- zirconium trialuminide [Pm3̄m, no. 221], keeping the ZrIr₃ lattice: DFT-r2SCAN electron MFP at room temperature 14.39 nm